First-principles data

- Pb4H6Cl10Si4 in P-1, at p = 4.5 GPa: GLLB-SC conduction-band effective mass 0.62 mₑ
- C10H6Tl2F4N4 in C2/m: GLLB-SC conduction-band effective mass 2.70 mₑ
- GeSb2Te4, sheet, +2% uniaxial strain along a shortest lattice vector, other dimensions held: DFT (LDA) (remark: doubtful: the gap is so narrow that the bands may be inverted) conduction-band effective mass 0.10 mₑ
- ordered MgS0.25Se0.75 in Amm2, +3.6% (001) biaxial strain: DFT-r2SCAN conduction-band effective mass 0.23 mₑ
- SnCd3S4 in Pm: TM conduction-band effective mass 0.53 mₑ
- Ca2Hf2S3O3 in Fmm2, constrained to the Ca2Ti2S3O3 lattice: DFT-r2SCAN conduction-band effective mass 0.58 mₑ
- Al2Si2O7 in P21/m: mBJ conduction-band effective mass 0.48 mₑ
- C4Cl3CoO4Si in R3, uniaxial strain ∥ [11-20]: +1.5%: r2SCAN+D3(BJ) conduction-band effective mass 6.79 mₑ
- CsRbAg2SSe in Amm2: DFT-PBEsol conduction-band effective mass 0.45 mₑ
- yttrium zirconate (Y2Zr2O7) in C2/m: DFT-PBEsol conduction-band effective mass 0.50 mₑ
- silicon(IV) oxide (SiO2) in Ama2, at p = 12 GPa: DFT-r2SCAN conduction-band effective mass 0.49 mₑ; vs measured: SiO2 (amorphous): electron mass = 0.5 m_e (film, tunnelling effective mass, thermally grown thin oxide, Fowler-Nordheim tunnelling)
- MgSnCl6 in R-3: GLLB-SC conduction-band effective mass 0.92 mₑ
- Sb7O5F11 in C2, at p = 7.5 GPa: DFT-PBEsol (remark: doubtful) conduction-band effective mass 1.08 mₑ
- CH3Cl3Sn in Pnma, at p = 2 GPa: r2SCAN+D3(BJ) conduction-band effective mass 0.70 mₑ
- strontium indium oxide (SrIn2O4) in Ama2: DFT-r2SCAN conduction-band effective mass 0.33 mₑ
- CsZnP in P-6m2: DFT-HSE06 conduction-band effective mass 0.20 mₑ
- HfGeSi2O8 in P3, +1.6% biaxial strain in the (0001) plane: TPSS conduction-band effective mass 0.68 mₑ
- TlCdCrF6 in P312: DFT-PBEsol conduction-band effective mass 1.62 mₑ
- InAl3BP5 in R3m: DFT-r2SCAN conduction-band effective mass 0.19 mₑ
- HfSi3C4 in P-43m, Imm2 order with 50% unlike pairs: DFT-r2SCAN conduction-band effective mass 0.38 mₑ
- Rb2YBiS4 in P2/m: DFT-r2SCAN conduction-band effective mass 0.42 mₑ
- NaLiBeGeSe4 in I-4, uniaxial strain ∥ [001]: +1%: DFT (LDA) conduction-band effective mass 0.60 mₑ
- Sn2TiS6 in P-31m: r2SCAN+rVV10 conduction-band effective mass 0.54 mₑ
- SrHgGeSe4 in Ama2: DFT-PBEsol conduction-band effective mass 0.45 mₑ
- Ca4MgSe5 in R-3m: DFT-PBEsol conduction-band effective mass 0.40 mₑ
- Cd3Zn4Te7 in Cm: DFT (LDA) conduction-band effective mass 0.05 mₑ
- LiMgAsO4 in I-4: DFT-HSE06 conduction-band effective mass 0.49 mₑ
- BaSiSe3 in C2/m: GLLB-SC conduction-band effective mass 0.78 mₑ
- Sr4Bi2S in I4/mmm: DFT-HSE06 conduction-band effective mass 0.09 mₑ
- Ge8H26Al2N4 in P-1: mBEEF conduction-band effective mass 0.57 mₑ
- C6H8O4 in P-1: rVV10 (remark: doubtful) conduction-band effective mass 3.38 mₑ
- BaSrPt2O6 in P3m1: MS2 conduction-band effective mass 2.39 mₑ